ML WS₂ on a Cd(101̄0) electrode / r²SCAN+rVV10 / change of vacuum level on adding the sheet 0.203 eV